Formula & Symmetry & Theory & Bulk modulus [GPa] \\
\hline
GaNbZr & I4/mmm & r2SCAN+rVV10 & 142 \\
Ga$_2$Ba$_3$O$_6$ & C2/c & r2SCAN & 71 \\
TiY$_5$N$_4$ & C2/m & r2SCAN & 110 \\
MgKAsO$_4$ & P2$_1$ & r2SCAN & 37 \\
ScBC & P63/mmc & r2SCAN+rVV10 & 234 \\
InAuO$_2$ & P6$_3$/mmc & r2SCAN & 140 \\
Ru$_7$Co & P$\bar{6}$m2 & r2SCAN & 313 \\
Bi$_4$NiLa$_2$ & P$\bar{4}$m2 & r2SCAN & 60 \\
AgLa$_3$SiS$_7$ & P6$_3$ & r2SCAN & 67 \\
RuAsS & P2$_1$ & r2SCAN+rVV10 & 154 \\
Al$_3$InN$_4$ & Cm & r2SCAN & 189 \\
CaSr$_3$S$_4$ & Cmmm & r2SCAN & 54 \\